clean Cu(111) surface, reaction RuO4 → RuO3* + O* at a full inhibitor layer of pyrrole (bound by pyrrole → C4H4N* + ½ H2; 4.0 per nm²), 1.48 nm² cell, gas at 10 Pa | transition-state theory on optB88-vdW//r2SCAN+rVV10 (remark: not checked against measurements; its electronic state is in doubt; the inhibitors move aside, over an unknown barrier; with estimated vibrations) | Arrhenius activation energy at 250 °C, relative to the adsorbed state: 1.22 eV | log10 of the surface reaction rate constant relative to the adsorbed state, k in s⁻¹, T = 250 °C: 1.4 | log10 of the reverse rate constant in s⁻¹ at 250 °C: 7.5 | log10 of the forward rate per site in s⁻¹ at 250 °C, ignoring the reverse reaction: 1.4
fluorine-functionalized amorphous SiO2 at a coverage of 4.1 F/nm², reaction F* + BuSH → SBu* + HF (BuSH = butanethiol), 1.45 nm² cell, gas at 10 Pa | transition-state theory on optB88-vdW//r2SCAN+rVV10 (remark: r2SCAN+rVV10 missed its lab check on sticking probabilities; one patch of a glass that a learned potential made; the slab has a lower form; with estimated vibrations) | Arrhenius activation energy at 250 °C, relative to the adsorbed state: 1.74 eV | log10 of the surface reaction rate constant relative to the adsorbed state, k in s⁻¹, T = 250 °C: -4.3 | log10 of the reverse rate constant in s⁻¹ at 250 °C: 4.6 | log10 of the reactive sticking probability at 250 °C: -14.2
amorphous Si3N4 with 4.3 NH2 and 4.3 NH per nm², reaction N-H* + WF6 → N-WF5* + HF at a full inhibitor layer of acetic acid (bound by AcOH + NH2* → C2H3O2* + NH3; 4.3 per nm²), less one molecule per cell,, 1.16 nm² cell, gas at 10 Pa | transition-state theory on rev-vdW-DF2//r2SCAN+rVV10 (remark: not checked against measurements; its edge-sharing tetrahedra may be unusually reactive; one patch of a glass that a learned potential made; the slab has a lower form; with estimated vibrations) | Arrhenius activation energy at 400 °C, relative to the adsorbed state: 1.17 eV | log10 of the surface reaction rate constant relative to the adsorbed state, k in s⁻¹, T = 400 °C: 4.5 | log10 of the reverse rate constant in s⁻¹ at 400 °C: 2.0 | Arrhenius activation energy for product desorption into the gas phase at 400 °C: 0.52 eV | base-10 logarithm of the product desorption rate constant in s⁻¹ at 400 °C: 11.4 | log10 of the reactive sticking probability at 400 °C: -9.4
amorphous TiO2 with 4.1×10¹⁴ OH/cm², reaction O-H* + Hf(NMe2)4 → O-Hf(NMe2)3* + HNMe2 (Hf(NMe2)4 = tetrakis(dimethylamido)hafnium) at a full inhibitor layer of 3-hexyne (bound by hexyne + H* → C6H11*; 2.7 per nm²), less one molecule per cell,, 1.46 nm² cell, gas at 10 Pa | transition-state theory on rev-vdW-DF2//r2SCAN+rVV10 (remark: not checked against measurements; from a constrained structure, not a true saddle; one patch of a glass that a learned potential made; the top may be a constrained point on the way into the layer; with estimated vibrations) | Arrhenius activation energy at 250 °C, relative to the adsorbed state: 0.49 eV | log10 of the surface reaction rate constant relative to the adsorbed state, k in s⁻¹, T = 250 °C: 7.3 | log10 of the reverse rate constant in s⁻¹ at 250 °C: -1.5 | log10 of the reactive sticking probability at 250 °C: -6.1
clean Mo(110) surface, reaction SiMe3(NEt2) → C7H18NSi* + H* (by C-H scission; SiMe3(NEt2) = (diethylamino)trimethylsilane), 1.12 nm² cell, gas at 10 Pa | transition-state theory on optB88-vdW//r2SCAN+rVV10 (remark: r2SCAN+rVV10 missed its lab check on sticking probabilities) | Arrhenius activation energy at 250 °C, relative to the adsorbed state: 0.34 eV | log10 of the surface reaction rate constant relative to the adsorbed state, k in s⁻¹, T = 250 °C: 9.5 | log10 of the reverse rate constant in s⁻¹ at 250 °C: 4.3 | log10 of the reactive sticking probability at 250 °C: -0.2
chlorine-passivated Si0.5Ge0.5(100)-(2×1) surface with a single Cl on every dimer atom, reaction Cl* + Ge2H6 → H* + GeH2(GeH3)Cl, 1.22 nm² cell, gas at 10 Pa | transition-state theory on optB88-vdW//r2SCAN+rVV10 (remark: r2SCAN+rVV10 missed its lab check on sticking probabilities; a lower path may exist; a lower, reacted state exists; one random arrangement of the alloy) | Arrhenius activation energy at 250 °C, relative to the adsorbed state: 1.23 eV | log10 of the surface reaction rate constant relative to the adsorbed state, k in s⁻¹, T = 250 °C: -0.3 | log10 of the reverse rate constant in s⁻¹ at 250 °C: 3.6 | log10 of the reactive sticking probability at 250 °C: -13.4
amorphous Al2O3 with 7.2×10¹⁴ OH/cm², reaction O-H* + Mo(NMe2)4 → O-Mo(NMe2)3* + HNMe2 (Mo(NMe2)4 = tetrakis(dimethylamido)molybdenum) at a full inhibitor layer of (dimethylamino)trimethylsilane (bound by SiMe3(NMe2) + H* → SiC3H9* + C2H7N; 2.7 per nm²), less one molecule per cell,, 1.11 nm² cell, gas at 10 Pa | transition-state theory on optB88-vdW//r2SCAN+rVV10 (remark: not checked against measurements; its electronic state is in doubt; one patch of a glass that a learned potential made; the slab has a lower form; with estimated vibrations) | Arrhenius activation energy at 250 °C, relative to the adsorbed state: 1.10 eV | log10 of the surface reaction rate constant relative to the adsorbed state, k in s⁻¹, T = 250 °C: -0.4 | log10 of the reverse rate constant in s⁻¹ at 250 °C: 6.3 | log10 of the reactive sticking probability at 250 °C: -8.7
clean Ru(0001) surface, reaction Hf(MeCp)2Me(OMe) → C14H19HfO* + H* (by C-H scission; Hf(MeCp)2Me(OMe) = methoxo(methyl)bis(methylcyclopentadienyl)hafnium) at a full inhibitor layer of trimethoxy(propyl)silane (bound by Si(nPr)(OMe)3 → SiC6H15O3* + ½ H2; 1.9 per nm²), less one molecule per cell,, 1.57 nm² cell, gas at 10 Pa | transition-state theory on r2SCAN+rVV10 (remark: not checked against measurements; an unconfirmed saddle; other bonds change too; with estimated vibrations) | Arrhenius activation energy at 250 °C, relative to the adsorbed state: 0.75 eV | log10 of the prefactor of the reaction from the adsorbed state in s⁻¹ at 250 °C: 13.1 | log10 of the surface reaction rate constant relative to the adsorbed state, k in s⁻¹, T = 250 °C: 5.9 | log10 of the reverse rate constant in s⁻¹ at 250 °C: 3.2 | log10 of the reactive sticking probability at 250 °C: 0.0
amorphous HfO2 with 6.7×10¹⁴ OH/cm², reaction O-H* + HfCp2Cl2 → O-Hf(C5H5)2Cl* + HCl (HfCp2Cl2 = dichlorobis(cyclopentadienyl)hafnium) at a full inhibitor layer of (dimethylamino)trimethylsilane (bound by SiMe3(NMe2) + H* → SiC3H9* + C2H7N; 2.5 per nm²), less one molecule per cell,, 1.19 nm² cell, gas at 10 Pa | transition-state theory on ωB97M-V//r2SCAN+rVV10 (remark: not checked against measurements; from a constrained structure, not a true saddle; one patch of a glass that a learned potential made; with estimated vibrations) | Arrhenius activation energy at 250 °C, relative to the adsorbed state: 1.43 eV | log10 of the surface reaction rate constant relative to the adsorbed state, k in s⁻¹, T = 250 °C: -0.4 | log10 of the reactive sticking probability at 250 °C: -7.2
Si(110), with one H on each top Si atom, reaction Si-H* + B2H6 → Si-B2H5* + H2, 1.25 nm² cell, gas at 10 Pa | transition-state theory on ωB97M-V//r2SCAN+rVV10 (remark: r2SCAN+rVV10 missed its lab check on sticking probabilities; a lower path may exist) | Arrhenius activation energy at 250 °C, relative to the adsorbed state: 1.99 eV | log10 of the surface reaction rate constant relative to the adsorbed state, k in s⁻¹, T = 250 °C: -7.6 | log10 of the reverse rate constant in s⁻¹ at 250 °C: 6.8 | log10 of the reactive sticking probability at 250 °C: -20.7
clean W(110) surface, reaction Hf(NMe2)4 → C8H23HfN4* + H* (by C-H scission; Hf(NMe2)4 = tetrakis(dimethylamido)hafnium) at a full inhibitor layer of butanethiol (bound by BuSH → C4H9* + S* + ½ H2; 2.7 per nm²), 1.48 nm² cell, gas at 10 Pa | transition-state theory on optB88-vdW//r2SCAN+rVV10 (remark: not checked against measurements; with estimated vibrations) | Arrhenius activation energy at 250 °C, relative to the adsorbed state: 0.43 eV | log10 of the surface reaction rate constant relative to the adsorbed state, k in s⁻¹, T = 250 °C: 4.3 | log10 of the reverse rate constant in s⁻¹ at 250 °C: 9.4 | log10 of the reactive sticking probability at 250 °C: -5.3
a-MoO3 surface (4.1 OH nm⁻²) representing the native oxide of molybdenum, reaction O-H* + Hf(NMe2)4 → O-Hf(NMe2)3* + HNMe2 (Hf(NMe2)4 = tetrakis(dimethylamido)hafnium) at a full inhibitor layer of ethanol (bound by EtOH + OH* → C2H5O* + H2O; 3.4 per nm²), less one molecule per cell,, 1.46 nm² cell, gas at 10 Pa | transition-state theory on optB88-vdW//r2SCAN+rVV10 (remark: not checked against measurements; a structure isn't fully relaxed; from a constrained structure, not a true saddle; may be too low, as electrons probably enter the slab's coarsely sampled conduction band; one patch of a glass that a learned potential made; the true top may be higher; with estimated vibrations) | Arrhenius activation energy at 250 °C, relative to the adsorbed state: 0.15 eV | log10 of the surface reaction rate constant relative to the adsorbed state, k in s⁻¹, T = 250 °C: 11.7 | log10 of the reverse rate constant in s⁻¹ at 250 °C: 4.8 | log10 of the reactive sticking probability at 250 °C: 0.0
clean Ir(111) surface, reaction SiMe3(NMe2) → C5H14NSi* + H* (by C-H scission; SiMe3(NMe2) = (dimethylamino)trimethylsilane), 1.02 nm² cell, gas at 10 Pa | transition-state theory on optB88-vdW//r2SCAN+rVV10 (remark: r2SCAN+rVV10 missed its lab check on sticking probabilities) | Arrhenius activation energy at 250 °C, relative to the adsorbed state: 0.49 eV | log10 of the surface reaction rate constant relative to the adsorbed state, k in s⁻¹, T = 250 °C: 6.9 | log10 of the reverse rate constant in s⁻¹ at 250 °C: 4.4 | log10 of the reactive sticking probability at 250 °C: -1.4
bare TiN(100) surface, reaction InMe3 → InMe2* + Me* (InMe3 = trimethylindium), 1.16 nm² cell, gas at 10 Pa | transition-state theory on optB88-vdW//r2SCAN+rVV10 (remark: r2SCAN+rVV10 missed its lab check on sticking probabilities; a structure isn't fully relaxed) | Arrhenius activation energy at 250 °C, relative to the adsorbed state: 0.58 eV | log10 of the surface reaction rate constant relative to the adsorbed state, k in s⁻¹, T = 250 °C: 7.4 | log10 of the reverse rate constant in s⁻¹ at 250 °C: 9.4 | log10 of the forward rate per site in s⁻¹ at 250 °C, ignoring the reverse reaction: 4.2
bare TiSi2 (C54) (001), reaction MoCp2H2 → MoH(C5H5)2* + H* (MoCp2H2 = bis(cyclopentadienyl)dihydridomolybdenum), 1.57 nm² cell, gas at 10 Pa | transition-state theory on rev-vdW-DF2//r2SCAN+rVV10 (remark: this method missed its lab check on sticking probabilities; a higher saddle may lie on the way; the adsorbed molecule has a nearly broken bond; the slab has a lower form) | Arrhenius activation energy at 250 °C, relative to the adsorbed state: 0.29 eV | log10 of the surface reaction rate constant relative to the adsorbed state, k in s⁻¹, T = 250 °C: 10.8
amorphous Ta2O5 with an OH density of 4.7 per nm², holding the product of O-H* + MoO2Cl2 → O-MoO2Cl* + HCl, reaction MoO2Cl* + H2 → MoHO2* + HCl, 1.27 nm² cell, gas at 10 Pa | transition-state theory on optB88-vdW//r2SCAN+rVV10 (remark: not checked against measurements; one patch of a glass that a learned potential made; the precursor's own reaction is doubtful; the reference surface relaxed to a lower form; the slab has a lower form) | Arrhenius activation energy at 250 °C, relative to the adsorbed state: 1.43 eV | log10 of the surface reaction rate constant relative to the adsorbed state, k in s⁻¹, T = 250 °C: -3.6 | log10 of the reverse rate constant in s⁻¹ at 250 °C: 9.6 | Arrhenius activation energy for product desorption into the gas phase at 250 °C: 0.33 eV | base-10 logarithm of the product desorption rate constant in s⁻¹ at 250 °C: 11.8 | log10 of the reactive sticking probability at 250 °C: -16.6